Compound; Space group; Theory; Result
KTcBrCl6; C2, No. 5; r²SCAN+rVV10; "average QTAIM atomic volume of K 22.9 Å3; average QTAIM atomic volume of Tc 12.6 Å3; average QTAIM atomic volume of Br 33.9 Å3; average QTAIM atomic volume of Cl 30.6 Å3"
Sc4MgPt5; P4/mmm, No. 123; r²SCAN; "average QTAIM atomic volume of Sc 9.9 Å3; average QTAIM atomic volume of Mg 5.4 Å3; average QTAIM atomic volume of Pt 25.6 Å3"
RbKSnSeS2; P-1, No. 2; r²SCAN+rVV10; "average QTAIM atomic volume of Rb 29.4 Å3; average QTAIM atomic volume of K 22.3 Å3; average QTAIM atomic volume of Sn 19.6 Å3; average QTAIM atomic volume of Se 44.3 Å3; average QTAIM atomic volume of S 37.7 Å3"
Na7USe6; R3, No. 146; r²SCAN+rVV10; "average QTAIM atomic volume of Na 10.5 Å3; average QTAIM atomic volume of U 20.0 Å3; average QTAIM atomic volume of Se 46.0 Å3"